r2SCAN+rVV10 predicts that few-layer WS2 (N = 3) with an AbA-BcB-CaC stacking pattern (stacking written from the bottom layer up, anion sites capitalized, field-effect doping with two symmetric gates, 300 K electronic temperature, no relaxation upon doping, top vacuum referenced to bottom vacuum, both extrapolated to the midpoint between the two surface atomic planes) (remark: this method missed its lab check) has a step in electrostatic potential with 3×10¹³ free holes per cm² of -50.1 mV, a step in electrostatic potential with 1×10¹³ free holes per cm² of -85.2 mV, a step in electrostatic potential with 0.3×10¹³ free holes per cm² of -100.8 mV, a built-in potential step without free carriers of -107.9 mV, an electrostatic potential step Δφ at a 2D electron density of 0.3×10¹³ cm⁻² of -81.0 mV and an electrostatic potential step Δφ at a 2D electron density of 1×10¹³ cm⁻² of -46.6 mV.
PBE0-D3(BJ)//ωB97X-D3(BJ) gives the gas-phase dissociative ionization e⁻ + MnOCl → MnO⁺ + Cl + 2 e⁻ (remark: not checked against measurements) a thermochemical threshold at 0 K of 12.35 eV.
r2SCAN+rVV10 predicts that the etch step (*N)2SiF2 + HF(g) → (*N)SiF3 + *NH (HF breaking the Si-N back bond; once the site has reacted with 1 HF) on amorphous Si3N4 slab bearing 4.3 NH2 and 4.3 NH per square nanometer of surface (Si site, starting coordination 2 F (1.59, 1.61 Å) + 2 N (1.73, 1.75 Å), rupture of the 1.73 Å bond, lateral cell area 1.16 nm²) (remark: not checked against measurements; one patch of a glass that a learned potential made; one site of one small amorphous model; other bonds change too; the surface is metastable, as it has a lower form) has an energy of reaction from isolated reactants to product at the most favorable site sampled of -1.43 eV.
r2SCAN ΔSCF on r2SCAN+rVV10 geometries gives an O atom (bonded to C and Si, and to Rh of the surface; one of 3 alike) of intact adsorbed Si(OEt)4 on pristine Rh(111) (coverage = 1.01/nm2) (remark: not checked against measurements; the hole is probably overscreened in this small cell) a core-level O 1s binding-energy shift (relative to O bonded to C and Si in gaseous Si(OEt)4, after adding the adsorbate-free surface's work function) of 0.43 eV and a final-state (screening) part of the O 1s shift (relative to O bonded to C and Si in gaseous Si(OEt)4, after adding the adsorbate-free surface's work function) of -2.33 eV.
r2SCAN with spin–orbit coupling + Boltzmann transport with a constant mean free path gives MgNiGe [Pnma] (r2SCAN structure, axes b < a < c) (remark: the same calculation in r2SCAN missed its lab check; the mean Hall coefficient's sign depends on the scattering that is assumed; so anisotropic that a polycrystal's value can lie far from the mean) an ordinary Hall coefficient R_0 at 295 K in a weak field parallel to a (negative for electron-like carriers) of -1.05 ×10⁻¹⁰ m³/C, an ordinary Hall coefficient for B ∥ b and ω_cτ ≪ 1 at 295 K (R_H < 0 for electrons) of -0.114 ×10⁻¹⁰ m³/C, an ordinary weak-field Hall coefficient at 295 K with the field along the c axis (negative for electron-like carriers) of -0.342 ×10⁻¹⁰ m³/C and a directionally averaged low-field Hall coefficient R_0 at T = 295 K of -0.502 ×10⁻¹⁰ m³/C.
RPBE on r2SCAN+rVV10 geometries gives one Al atom on free-standing graphene with a four-atom hole (one C and its three neighbours) (remark: not checked against measurements; leaving the opening costs more) a through-plane migration barrier across the sheet from the landing site of 1.00 eV.
r2SCAN+rVV10//rev-vdW-DF2 predicts that N2H4(ads) → NH2NH(ads) + H(ads) on Mo(110) at an O precoverage of 10.7 nm⁻² (A = 1.12 nm²) (remark: the same calculation in rev-vdW-DF2 missed its lab check on clean surfaces' barriers; the layer has a lower arrangement that the search missed; the barrier may be too high, as the path starts above the reactants' lowest state; any barrier to entering the layer is left out) has an energy of the activated complex relative to the reactant in the gas phase of -1.06 eV.
CCSD(T) with measured sublimation enthalpies and rev-vdW-DF2's formation energy of the solid gives the reaction Ti(N(CH3)2)4(g) + 1/2 [AlI3]2(g) + 3/2 H2(g) → TiAl(s) + 2 HN(CH3)2(g) + 2 CH3NCH2(g) + 3 HI(g) a 298 K reaction enthalpy of 6.49 eV.
r2SCAN+rVV10 gives a shorted capacitor of polar (Pca21) HfO2 (001) between N-ended MoN(0001) electrodes (8 cation planes thick, NiAs-type MoN strained to fit the film, abrupt single-domain model, polarization counted from cubic fluorite, polarity named as it started, planes counted from the interface that the polarization points away from) (remark: not checked against measurements; the electrode is strained by up to 5.7%; the film didn't stay uniform, so its phase and any polarization are only the starting ones; an electrode reconstructed) a mean QTAIM charge of the cations in cation plane 1 of 2.62 e, a mean QTAIM charge of the cations in cation plane 2 of 2.65 e, a mean QTAIM charge of the cations in cation plane 3 of 2.66 e, a mean QTAIM charge of the cations in cation plane 4 of 2.66 e, a mean QTAIM charge of the cations in cation plane 5 of 2.66 e and a mean QTAIM charge of the cations in cation plane 6 of 2.66 e.
r2SCAN on r2SCAN+rVV10 geometries gives 2H-WSe2 (P63/mmc) substitutionally doped with nitrogen to 5.0×10²⁰ cm⁻³ (1.56% of the selenium sites) (periodically doped bulk layered solid, neutral dopants, cell held at the pristine r2SCAN+rVV10 size and shape, no spin-orbit interaction) (remark: not checked against measurements; its carriers are neither clearly free nor bound) an energy of the conduction valley at 0.25 of the way from K to H relative to the band edge (undoped host) of 0.255 eV, a change on doping in the energy of the conduction valley at 0.25 of the way from K to H relative to the band edge of -0.086 eV and a depth of the valence valley at K below the valence band edge (undoped host) of 0.224 eV.
HSE06 + Boltzmann transport with a constant relaxation time gives rhombohedral Li2AgGe [R-3m] (r2SCAN-relaxed structure) (remark: the same calculation in r2SCAN missed its lab check on Hall coefficients for a constant mean free path; so anisotropic that a polycrystal's value can lie far from the mean) an ordinary Hall coefficient R_0 at 295 K in a weak field parallel to a (negative for electron-like carriers) of 0.823 ×10⁻¹⁰ m³/C, an ordinary weak-field Hall coefficient at 295 K with the field along the c axis (negative for electron-like carriers) of 4.30 ×10⁻¹⁰ m³/C and a directionally averaged low-field Hall coefficient R_0 at T = 295 K of 1.98 ×10⁻¹⁰ m³/C.
r2SCAN+rVV10 gives monoclinic (P21/c) Hf0.5Zr0.5O2 with Gd on 12.5% of the cation sites and compensating vacancies on 3.12% of the O sites (clamped to the polar phase's (001) plane at -2% biaxial strain, in its own lowest orientation, one quasi-random Hf14Zr14Gd4O62 cell) (remark: not checked against measurements) a smallest of the three pseudocubic lattice parameters of 4.985 Å, an intermediate pseudocubic lattice parameter of 5.162 Å and a longest pseudocubic lattice parameter of 5.402 Å.
LAK ΔSCF on r2SCAN geometries predicts that an O atom (neighbours Ga at 1.87 Å (which has 4 O), Ga at 2.01 Å (5 O), Ga at 2.09 Å (5 O), In at 2.34 Å (6 O); 2.43 Å from the defect) at interstitial H (charge -1; as H on metal; nearest metals Ga at 1.7 Å, In at 2.3 Å, Ga at 2.5 Å, In at 2.8 Å and In at 3.1 Å) in a-In-Ga-O (cation ratio In:Ga = 1:5) (remark: not checked against measurements; a learned potential made the glass; usually not the lowest form at this charge; without the cell's charged background, about 0.2 eV higher per unit of positive charge) has an O 1s chemical shift in binding energy, referenced to the average of all O sites in the defect-free film of -0.40 eV.
r2SCAN+rVV10//rev-vdW-DF2 gives cleavage of Rh(CH2CHCH)(CO)2* into Rh(CO)2* and CH2CHCH* on MnP-type RhSi(011) terminated by Si (axis convention b < a < c) (remark: the same calculation in rev-vdW-DF2 missed its lab check) a transition-state energy relative to the adsorbed reactant of 0.02 eV.
hybrid DFT (HSE06) predicts that substitutional Ag adjacent to an interstitial H atom in c-Si (charge -1, spin 1/2, about Cs symmetry, nucleus: Si with 4 Si at 2.36 to 2.37 Å, 2.36 Å from the atom with the most spin, mean of 2 alike) (remark: not fully relaxed; the isotropic part lacks core polarization) has a smallest-magnitude principal value of the ²⁹Si hyperfine tensor of -13.0 MHz, a ²⁹Si A-tensor principal component of second-largest magnitude of -14.5 MHz and a largest-magnitude principal value of the ²⁹Si hyperfine tensor of -24.9 MHz.
r2SCAN+rVV10 gives SrZrO3 with the perovskite structure (P-1 phase, (110) film, biaxial strain of 0%, a ≤ b in pseudocubic notation) (remark: not checked against measurements) a lattice parameter a of 4.095 Å, a b of 4.104 Å, a cell length c of 4.100 Å, a V/Z of 68.91 Å3, an average cation–anion–cation bond angle between linked octahedra of 155.7 degrees and a largest absolute difference between a cell angle and 90° of 0.2 degrees.
ωB97M-V/SMD//B3LYP-D4 predicts that Si–N bond cleavage in the silicon nitride cluster model Si(NH2)3-N(SiH3)2 by HF with HCl in aqueous solution (reactants plus 3 explicit H2O, preformed etchant complex conc. 1 M, associative mechanism) (remark: this method missed its lab check) has a ΔG_RC relative to isolated reactants (T = 25 °C) of -32.4 kJ mol⁻¹, a relative Gibbs energy of TS1 (Si-O formation, 25 °C, separated reactants taken as zero) of -17.2 kJ mol⁻¹, a relative free energy ΔG of the adduct IM1 at 25 °C (separated reactants taken as zero) of -33.4 kJ mol⁻¹, a Gibbs free energy change from the isolated reactants to the second transition state (involving 2 H transfers) at 25 °C of -32.6 kJ mol⁻¹, a G_rel of intermediate 2 (adduct, 25 °C, reference: reactants at infinite separation) of -89.8 kJ mol⁻¹ and a relative Gibbs energy of intermediate 3 (adduct, 25 °C, separated reactants = 0) of -72.7 kJ mol⁻¹.
HSE06-D3(BJ)//r2SCAN+rVV10 predicts that the reaction O-H* + SiH3(NMe2) → O-SiH3* + HNMe2 (first ligand exchange) on α-cristobalite SiO2(101) with a single-silanol surface concentration of 4.9 × 10¹⁴ cm⁻² (simulation cell of area 1.63 nm²) has a calculated thin-slab E_g including surface states prior to reaction of 7.75 eV, a slab HOMO energy vs. vacuum before reaction of -9.19 eV, an E_LUMO − E_vac of the slab before reaction of -1.44 eV, a calculated energy gap of the thin slab including surface states at the reaction's saddle point of 6.74 eV, a calculated thin-slab band gap with surface states for the product surface after any gaseous product has desorbed of 7.57 eV and an E_HOMO − E_vac of the slab after the reaction step with any gaseous product removed of -8.87 eV.
rev-vdW-DF2//r2SCAN+rVV10 gives an inhibitor layer of iodoethane (bound by EtI → C2H4* + I* + ½ H2) on bare W(110) surface (supercell area of 1.48 nm²) (remark: r2SCAN+rVV10 missed its lab check on layers' densities and losses; the first product reacted further) a reaction energy per added molecule from 0 to 0.7 per nm² of -3.06 eV, a reaction energy per added molecule from 0.7 to 1.3 per nm² of -3.07 eV, a reaction energy per added molecule from 1.3 to 2 per nm² of -2.98 eV, a reaction energy per added molecule from 2 to 2.7 per nm² of -2.12 eV and a reaction energy per added molecule from 2.7 to 3.4 per nm² of -0.26 eV.
RPBE on rescaled r2SCAN geometries predicts that one N atom captured by the Ni monovacancy in cubic NiAl [Pm-3m] (remark: not checked against measurements) has a log10 of the vacancy concentration per host atom required to trap 50% of the N at 100 °C of -13.5, a log10 of the vacancy concentration per host atom required to trap 50% of the N at 400 °C of -7.6 and a log10 of the vacancy concentration per host atom required to trap 50% of the N at 800 °C of -4.9.
PBEsol on HSE06 geometries gives an interstitial Au atom in monoclinic HfO2 (charge +2, spin 1/2, about Ci symmetry, nucleus: Hf with 7 O at 2.02 to 2.26 Å and 1 Au at 2.61 Å, 2.61 Å from the atom with the most spin, mean of 2 alike) (remark: hardly checked against measurements for such a metal; this charge is never the stable one; the isotropic part lacks core polarization) an isotropic component of the ¹⁷⁷Hf hyperfine tensor of -6.42 MHz and an axial part (A∥ − A_iso)/2 of the ¹⁷⁷Hf hyperfine tensor of -0.31 MHz.
r2SCAN+rVV10 with PBEsol's Born charges and ε∞ predicts that tetragonal PbTiO3 [P4mm] (remark: this method missed its lab check; functionals give different forms of the perovskite cell; the cell is polar, so this may be a frozen ferroelectric's response) has a static ε_r (at 0 K) of 68.4.
hybrid DFT (HSE06) predicts that single hydrogen atom at an oxygen vacancy site in amorphous In-Ga-Zn oxide, cation ratio In:Ga:Zn = 1:1:2 (mean over 6 sites with 1 In + 1 Ga + 2 Zn around the site) (remark: a learned potential made the glass; not checked against measurements; leaves out levels buried in the valence band; some of its traps are shallow in r2SCAN, and may ionise in a larger cell) has an E_KS − E_CBM for the filled defect level, q = -1 of -1.10 eV.
rev-vdW-DF2 predicts that CHCH2CH2C* on Ru(0001) (remark: this method missed its lab check) has an energy of formation from CH4(g) and H2(g) of 2.59 eV.